Task: estimate the ωB97M-V/SMD//B3LYP-D4 with no outer waters result for the aqueous species WO$_{3}$(C$_{6}$H$_{5}$O$_{3}$)(OH)²⁻ (distorted octahedral, singlet, ligand bound by 1 carbonyl O and 1 phenolic O; ligand, in any protonation state: maltolate).
Answer: intrinsic atomic orbital charge on W 1.98 e, intrinsic atomic orbital charge on the maltolate ligand -0.58 e, intrinsic atomic orbital charge on the hydroxide ligand -0.63 e, mean intrinsic atomic orbital charge per oxo ligand -0.92 e and intrinsic atomic orbital charge on the most positive H 0.368 e